titanium selenide (Ti₂Se) (Pnnm), (010) face; r2SCAN+rVV10; surface energy γ: 1.72 J/m²
Hf2Si (I4/mcm), (110) surface; DFT (PBEsol); surface energy γ: 2.68 J/m²